DFT results

- Si, Pt_Si center, charge +1, spin 1/2, about C3v symmetry, nucleus: Si with 4 Si at 2.36 Å, 9.81 Å from the atom with the most spin, mean of 3 alike: HSE06 (remark: rough, as it's sensitive to the k-mesh; the isotropic part lacks core polarization) ²⁹Si isotropic hf coupling (Axx + Ayy + Azz)/3 -2.83 MHz, b(²⁹Si) (A∥ = a + 2b) -1.13 MHz